formula & space group & system & method & remark & result \\
\hline
indium gallium zinc oxide (ZnInGaO$_4$) & R3m & substitutional Fe on the In site (Fe$_{In}$), ordered structure, charge state +1, 4 unpaired electrons, free-carrier scattering neglected, defect concentration 1 × 10²⁰ cm⁻³ & HSE06 (partly with r²SCAN force constants) + T-matrix and Boltzmann transport & the same calculation in r2SCAN missed its lab check on dopants that give free carriers; the defect's scattering is probably a little low; leaves out scattering by the defect's spin or reorientation; the change in the bonds probably reaches beyond the atoms calculated; the real, disordered material conducts heat much less well & lattice thermal conductivity at 300 K (perpendicular to c) 23.6 W/(m K); lattice thermal conductivity at 300 K (along c) 15.8 W/(m K) \\
wurtzite zinc oxide & - & substitutional N on the O site (N$_{O}$), neutral defect, S = 1/2, concentration 1 × 10²⁰ cm⁻³, directionally averaged & PBEsol (partly with r²SCAN force constants) + T-matrix and Boltzmann transport & the same calculation in r2SCAN missed its lab check; leaves out scattering by the defect's spin or reorientation; the change in the bonds probably reaches beyond the atoms calculated; sensitive to a small gap between the defect's levels & lattice thermal conductivity at 300 K (with only the defect's mass change) 46.4 W/(m K); lattice thermal conductivity at 300 K (with only the defect's force-constant change) 41.5 W/(m K) \\